Computed values

| Compound | Space group | Case | Method | Remark | Result |
|---|---|---|---|---|---|
| baddeleyite-type hafnium(IV) oxide | - | v_O-W_Hf pair, charge +2, spin 1, on the O site with 3 Hf at a mean 2.08 Å, about C1 symmetry, nucleus: O with 1 W at 2.17 Å and 3 Hf at 2.17 to 2.23 Å, 2.17 Å from the atom with the most spin | r2SCAN on HSE06 geometries | in a test radical the isotropic part was over 25% off the all-electron value | isotropic ¹⁷O hyperfine constant A_iso -7.07 MHz; anisotropic ¹⁷O hyperfine coupling constant b (A∥ = a + 2b) -2.03 MHz |
| isolated Zn atom on TiN(111) precovered with 1 ML of NH at the next-layer N positions | - | - | rev-vdW-DF2 | the same calculation in r2SCAN+rVV10 missed its lab check on barriers; an idealized termination | lowest hopping diffusion barrier 0.008 eV |
| Ca/Hf co-doped zinc-blende Al₀.₇₅Sc₀.₂₅N (4.17% Ca and 4.17% Hf, as fractions of cation sites) | - | cell and ions relaxed to zero stress, single Al₃₂Sc₁₂Hf₂Ca₂N₄₈ SQS cell | r2SCAN | the same calculation in HSE06 missed its lab check | calculated electronic band gap (counting any defect levels) 2.86 eV |
| h-BN-like GaN with 8.33% In substitution on the cation sublattice, layers constrained to be planar | - | epitaxial constraint: wurtzite-phase (0001), biaxial strain +1%, single quasirandom configuration, Ga₄₄In₄N₄₈ | HSE06 on r2SCAN+rVV10 geometries | this method missed its lab check | calculated electronic band gap (counting any defect levels) 2.88 eV |
| initially clean Mo(100) with 10.1 F atoms added per nm² | - | recoil ejection of Mo from the surface, Mo pushed directly away from the surface along its normal, 9 Mo-Mo and 2 Mo-F bonds holding it, 1.43 Å beneath the uppermost atom, 0.79 nm² cell at 0 K | r2SCAN molecular dynamics | this method missed its lab check on differences between elements' cohesive energies; it probably has to squeeze past another atom; from the kinematics of one elastic head-on hit from behind, so not a sputtering threshold | min. He ion impact energy for threshold recoil 60.9 eV; min. Ne ion impact energy for threshold recoil 16.3 eV; min. Ar ion impact energy for threshold recoil 11.3 eV; min. Kr ion impact energy for threshold recoil 9.40 eV; min. Xe ion impact energy for threshold recoil 9.59 eV; minimum electron kinetic energy needed to reach the recoil threshold 313 keV |
| O vacancy near the interface of SiO₂ on the ±c polar faces of 4H-SiC | - | 5.2 Å into the amorphous SiO2 from interface 1, the Si face, (0001), of 4H-SiC against SiO2, total charge 0, reaction: Si-Si + a free H atom → Si• + H-Si, or a bridge of H | HSE06 | one path at one site in one model; not checked against measurements | reaction energy, ΔE -1.94 eV |
| Pt | Fm-3m | He migration by the interstitial mechanism | r2SCAN + harmonic transition-state theory | not checked against measurements; run without spin, though r2SCAN would give the crystal moments; in at least one functional the barrier is too small to resolve; rough, as the barrier is comparable to kT; most of the impurity would be trapped at vacancies, so a measured diffusivity would be lower | log10 diffusivity (m²/s, T = 100 °C) -7.0; log10 diffusivity (m²/s, T = 400 °C) -6.9; log10 diffusivity (m²/s, T = 800 °C) -6.9; apparent activation energy of the diffusion coefficient at 400 °C 0.01 eV; log₁₀ of the diffusivity prefactor in m²/s at 400 °C -6.9 |
| interstitial In near the interface of amorphous Al2O3 on amorphous InGaZn4O7 | - | 0.7 Å into the amorphous InGaZn4O7 from interface 2, bonded to 5 O at charge +3, bonded to 5 O at charge +1 | r2SCAN | one site in one model; one charge is only metastable; the glass itself may hold the carrier; includes a wider rearrangement of the stack; the defect moves or rebonds away from this site; the same calculation in HSE06 missed its lab check | ε(+2/+1) − E_VBM, a-InGaZn₄O₇ -0.41 eV |
| strontium- and zirconium-codoped wurtzite GaN, with 25% and 25% of cation sites occupied, respectively | - | unstressed, one Ga₂₄Sr₁₂Zr₁₂N₄₈ SQS, uniform polarity inversion across the flat-layer hexagonal state | LDA | not checked against measurements | ferroelectric switching barrier 176.5 meV per formula unit; E_reversed − E_initial (dopants fixed in place) -2.3 meV per formula unit; P_s = ΔP/2 along the c axis 99.0 μC cm⁻² |
| clean TiC(100) | - | ordered monolayer of the thiol C12H26S (R-SH → RS* + ½ H2, R = dodecyl), areal density 4.29 nm⁻², 2-molecule supercell | r2SCAN+rVV10 on rev-vdW-DF2 geometries | not checked against measurements | SAM formation energy per molecule vs the unfunctionalized surface and gas-phase precursor (negative if exothermic) -1.68 eV; surface work function prior to functionalisation 4.55 eV |
| hexagonal molybdenum monophosphide | #187 | In diffusion via vacancies, substituting for P, as a complex with a vacant P site | PBEsol on r2SCAN geometries | not checked against measurements; activation energies built on it missed their lab check | migration energy in the (001) plane 1.95 eV; upper-bound activation energy for migration in three dimensions 4.63 eV; highest transition-state energy among the impurity hops, referenced to the ground-state impurity–vacancy complex 1.95 eV |
| cation-deficient rocksalt Zn₀.₆₇Mg₀.₃₃O with 12.5% Y and 6.25% compensating vacancies on the cation sublattice | - | cell and ions relaxed to zero stress, single Zn₂₃Mg₁₆Y₆O₄₈ SQS cell | LDA | not checked against measurements | lattice parameter a 4.285 Å |